With SevenNet-0 (machine-learned potential), we obtain for Zn2GaAl3O8 (Cm) (remark: without LO-TO splitting) a highest phonon wavenumber at q = 0 (without LO–TO splitting) of 787 cm⁻¹.